Relaxed structures from a DFT study of these cases:
- a 2-atom Cu cluster on α-cristobalite SiO2(101) with 4.9 single silanols per nm²
- a single Cu adatom on α-cristobalite SiO2(101) with 4.9 single silanols per nm²
- a 3-atom Cu cluster on α-cristobalite SiO2(101) with 4.9 single silanols per nm²
- a 4-atom Cu cluster on α-cristobalite SiO2(101) with 4.9 single silanols per nm²
- a 5-atom Cu cluster on α-cristobalite SiO2(101) with 4.9 single silanols per nm²
- a 6-atom Cu cluster on α-cristobalite SiO2(101) with 4.9 single silanols per nm²

They can include metastable forms and reference structures, such as a clean host or a free molecule. Learned potentials proposed many of the starting structures, and made any amorphous part.

A slab (CuH16O64Si32, net moment 1 μB), relaxed in r2SCAN+rVV10 with the first 40 atoms held:
113
Lattice="12.8567 0 0 -2.0524 12.6918 0 0 0 26.8" pbc="T T F"
H 7.08 2.814 2
H 3.353 5.987 2
H -0.375 9.16 2
H 8.755 12.333 2
H 1.73 0.184 2.474
H 10.859 3.357 2.474
H 7.132 6.53 2.474
H 3.405 9.703 2.474
O 5.86 1.102 3.332
O 2.133 4.275 3.332
O 11.262 7.448 3.332
O 7.535 10.621 3.332
Si 6.589 2.542 3.355
Si 2.862 5.715 3.355
Si -0.866 8.888 3.355
Si 8.264 12.061 3.355
Si 2.254 0.294 3.843
O 9.267 0.518 3.774
Si 11.383 3.467 3.843
O 5.539 3.691 3.774
Si 7.656 6.64 3.843
O 1.812 6.864 3.774
Si 3.929 9.813 3.843
O 10.941 10.037 3.774
O 0 2.816 3.898
O 9.129 5.989 3.898
O 5.402 9.162 3.898
O 1.675 12.335 3.898
Si 5.232 0.017 4.345
O 2.383 1.84 4.29
Si 1.505 3.19 4.345
O 11.512 5.013 4.29
Si 10.634 6.363 4.345
O 7.785 8.186 4.29
Si 6.907 9.536 4.345
O 4.058 11.359 4.29
O 7.806 2.578 4.414
O 4.078 5.75 4.414
O 0.351 8.923 4.414
O 9.48 12.096 4.414
Si 9.11 1.722 4.847
Si 5.378 4.891 4.85
O 10.408 2.68 4.862
O 6.676 5.853 4.864
Si 1.65 8.064 4.851
O 2.954 9.018 4.866
Si 10.776 11.237 4.854
O -0.774 12.188 4.864
O 5.256 0.629 5.839
O 1.537 3.836 5.822
O 10.669 7.021 5.815
O 6.886 10.18 5.828
O 8.945 1.147 6.343
O 5.196 4.304 6.345
O 1.462 7.47 6.343
O 10.55 10.668 6.349
O 0.132 2.142 7.242
O 9.177 5.379 7.206
Si 4.606 0.412 7.299
Si 0.88 3.577 7.267
Si 9.987 6.778 7.25
O 5.456 8.574 7.328
Si 6.256 9.992 7.298
O 1.728 11.71 7.306
O 3.605 1.645 7.607
O -0.159 4.768 7.604
O 8.981 7.992 7.585
O 5.261 11.199 7.678
Si 9.438 1.402 7.865
Si 5.689 4.517 7.872
Si 1.921 7.678 7.879
Si 11.065 10.848 7.875
O -0.325 10.204 8.038
O 10.898 0.768 8.125
O 7.161 3.916 8.122
O 3.399 7.065 8.136
O 9.58 2.976 8.197
O 5.807 6.098 8.206
O 2.049 9.244 8.247
Si 8.705 4.321 8.346
O -1.653 12.407 8.274
O 5.755 0.439 8.432
Si 12.449 1.11 8.38
O 2.044 3.624 8.391
O 11.144 6.768 8.382
Si 4.943 7.442 8.353
O 7.452 9.992 8.381
Si 1.199 10.617 8.38
Si -0.399 5.896 8.743
Si 8.744 9.1 8.745
O 8.365 0.691 8.824
Si 3.367 2.764 8.752
O 4.636 3.766 8.841
O 0.877 6.891 8.829
Si 5.074 12.349 8.823
O 10.036 10.066 8.853
O -0.177 1.796 9.84
O 8.926 5.002 9.81
O 5.139 8.007 9.904
O 1.375 11.249 9.864
O 8.333 8.355 10.137
H 0.72 1.732 10.195
O 3.013 2.061 10.176
H 9.824 4.946 10.165
O -0.756 5.188 10.164
H 6.054 8.177 10.192
H -0.361 4.33 10.35
H 8.725 7.493 10.318
O 5.027 11.766 10.322
H 3.508 1.276 10.43
H 1.863 10.691 10.503
H 4.353 11.101 10.57
Cu 3.699 9.031 10.824

A slab (CuH16O64Si32, net moment 1 μB), relaxed in PBEsol with the first 40 atoms held:
113
Lattice="12.8567 0 0 -2.0524 12.6918 0 0 0 26.8" pbc="T T F"
H 7.08 2.814 2
H 3.353 5.987 2
H -0.375 9.16 2
H 8.755 12.333 2
H 1.73 0.184 2.474
H 10.859 3.357 2.474
H 7.132 6.53 2.474
H 3.405 9.703 2.474
O 5.86 1.102 3.332
O 2.133 4.275 3.332
O 11.262 7.448 3.332
O 7.535 10.621 3.332
Si 6.589 2.542 3.355
Si 2.862 5.715 3.355
Si -0.866 8.888 3.355
Si 8.264 12.061 3.355
Si 2.254 0.294 3.843
O 9.267 0.518 3.774
Si 11.383 3.467 3.843
O 5.539 3.691 3.774
Si 7.656 6.64 3.843
O 1.812 6.864 3.774
Si 3.929 9.813 3.843
O 10.941 10.037 3.774
O 0 2.816 3.898
O 9.129 5.989 3.898
O 5.402 9.162 3.898
O 1.675 12.335 3.898
Si 5.232 0.017 4.345
O 2.383 1.84 4.29
Si 1.505 3.19 4.345
O 11.512 5.013 4.29
Si 10.634 6.363 4.345
O 7.785 8.186 4.29
Si 6.907 9.536 4.345
O 4.058 11.359 4.29
O 7.806 2.578 4.414
O 4.078 5.75 4.414
O 0.351 8.923 4.414
O 9.48 12.096 4.414
Si 9.112 1.722 4.862
O 10.415 2.682 4.878
Si 5.381 4.89 4.865
O 6.682 5.853 4.881
Si 1.652 8.063 4.867
O 2.96 9.02 4.883
Si 10.779 11.236 4.87
O -0.768 12.189 4.88
O 1.54 3.836 5.829
O 10.672 7.022 5.822
O 6.878 10.173 5.839
O 5.255 0.618 5.851
O 8.951 1.167 6.375
O 5.201 4.307 6.371
O 1.464 7.484 6.376
O 10.549 10.684 6.382
O 9.155 5.379 7.211
Si 4.598 0.402 7.316
O 0.128 2.128 7.252
Si 0.874 3.571 7.277
Si 9.976 6.779 7.258
Si 6.24 9.994 7.316
O 1.714 11.696 7.333
O 5.427 8.577 7.355
O 3.587 1.641 7.608
O -0.18 4.763 7.597
O 8.962 7.999 7.579
O 5.248 11.214 7.687
Si 9.429 1.429 7.911
Si 5.673 4.522 7.915
Si 1.899 7.68 7.931
Si 11.041 10.856 7.927
O -0.345 10.211 8.111
O 10.888 0.794 8.204
O 7.149 3.93 8.201
O 3.38 7.069 8.216
O 9.575 3.004 8.266
O 5.789 6.105 8.262
O 2.027 9.244 8.333
Si 12.448 1.136 8.437
O 2.035 3.639 8.411
Si 8.697 4.356 8.399
O 11.13 6.777 8.401
Si 4.929 7.459 8.415
O 7.434 10.005 8.41
Si 1.183 10.631 8.446
O -1.674 12.413 8.354
O 5.739 0.447 8.464
Si 3.346 2.748 8.773
Si -0.425 5.873 8.76
Si 8.716 9.083 8.766
O 8.348 0.712 8.866
O 4.621 3.752 8.884
O 0.856 6.869 8.876
O 10.01 10.054 8.902
Si 5.063 12.352 8.856
O 8.953 5.085 9.846
O -0.139 1.87 9.878
O 1.378 11.289 9.926
O 5.175 8.031 9.965
O 8.269 8.296 10.136
H 0.795 1.834 10.181
O 2.954 2.02 10.186
H 9.886 5.042 10.155
O -0.82 5.126 10.163
H 8.605 7.384 10.244
H 6.119 8.203 10.21
H -0.495 4.211 10.275
H 3.38 1.163 10.377
O 5.024 11.771 10.363
H 1.943 10.746 10.537
H 4.374 11.046 10.594
Cu 3.762 9.108 10.838

A slab (CuH16O64Si32, net moment 1 μB), relaxed in rev-vdW-DF2 with the first 40 atoms held:
113
Lattice="12.8567 0 0 -2.0524 12.6918 0 0 0 26.8" pbc="T T F"
H 7.08 2.814 2
H 3.353 5.987 2
H -0.375 9.16 2
H 8.755 12.333 2
H 1.73 0.184 2.474
H 10.859 3.357 2.474
H 7.132 6.53 2.474
H 3.405 9.703 2.474
O 5.86 1.102 3.332
O 2.133 4.275 3.332
O 11.262 7.448 3.332
O 7.535 10.621 3.332
Si 6.589 2.542 3.355
Si 2.862 5.715 3.355
Si -0.866 8.888 3.355
Si 8.264 12.061 3.355
Si 2.254 0.294 3.843
O 9.267 0.518 3.774
Si 11.383 3.467 3.843
O 5.539 3.691 3.774
Si 7.656 6.64 3.843
O 1.812 6.864 3.774
Si 3.929 9.813 3.843
O 10.941 10.037 3.774
O 0 2.816 3.898
O 9.129 5.989 3.898
O 5.402 9.162 3.898
O 1.675 12.335 3.898
Si 5.232 0.017 4.345
O 2.383 1.84 4.29
Si 1.505 3.19 4.345
O 11.512 5.013 4.29
Si 10.634 6.363 4.345
O 7.785 8.186 4.29
Si 6.907 9.536 4.345
O 4.058 11.359 4.29
O 7.806 2.578 4.414
O 4.078 5.75 4.414
O 0.351 8.923 4.414
O 9.48 12.096 4.414
Si 9.11 1.718 4.867
O 10.416 2.681 4.888
Si 5.379 4.887 4.869
O 6.684 5.852 4.891
Si 1.651 8.06 4.87
O 2.962 9.02 4.893
Si 10.777 11.233 4.874
O -0.766 12.189 4.891
O 1.538 3.842 5.832
O 10.673 7.027 5.825
O 6.884 10.184 5.84
O 5.261 0.633 5.851
O 8.935 1.137 6.371
O 5.186 4.288 6.37
O 1.452 7.458 6.37
O 10.538 10.659 6.377
O 9.181 5.363 7.223
Si 4.605 0.41 7.319
O 0.142 2.122 7.264
Si 0.879 3.575 7.286
Si 9.985 6.779 7.268
Si 6.252 9.992 7.32
O 1.735 11.691 7.328
O 5.461 8.558 7.357
O 3.581 1.64 7.623
O -0.184 4.76 7.62
O 8.955 7.988 7.598
O 5.239 11.198 7.702
Si 9.45 1.386 7.9
Si 5.7 4.494 7.905
Si 1.932 7.654 7.915
Si 11.073 10.824 7.911
O 10.91 0.723 8.15
O 7.175 3.866 8.143
O -0.314 10.155 8.053
O 9.625 2.966 8.242
O 5.847 6.082 8.25
O 3.412 7.016 8.159
O 2.087 9.224 8.298
O -1.615 12.388 8.325
Si 12.465 1.091 8.42
O 2.043 3.646 8.424
Si 8.719 4.306 8.382
O 11.142 6.786 8.415
Si 4.957 7.422 8.399
O 7.452 10.017 8.415
Si 1.21 10.594 8.414
O 5.749 0.456 8.472
Si 3.357 2.756 8.79
Si -0.41 5.885 8.78
Si 8.732 9.09 8.781
O 8.369 0.69 8.876
O 4.647 3.747 8.894
O 0.885 6.87 8.884
O 10.045 10.043 8.909
Si 5.067 12.346 8.869
O -0.177 1.796 9.887
O 8.923 5.003 9.855
O 1.367 11.241 9.909
O 5.146 7.987 9.963
H 0.733 1.74 10.243
O 2.979 2.04 10.216
H 9.832 4.948 10.214
O -0.792 5.161 10.202
H 6.075 8.146 10.248
O 8.296 8.329 10.172
H 8.67 7.443 10.332
H -0.421 4.275 10.364
O 5.018 11.759 10.377
H 3.457 1.227 10.456
H 1.841 10.677 10.564
H 4.389 11.034 10.613
Cu 3.711 8.967 11.027
